crystal	symmetry	theory	one-dimensional rms displacement of Zr atoms at 298 K [Å]	one-dimensional rms displacement of Cu atoms at 298 K [Å]	one-dimensional rms displacement of Ge atoms at 298 K [Å]
Zr3Cu4Ge2	P-62m	DFT (r2SCAN)	0.068	0.080	0.066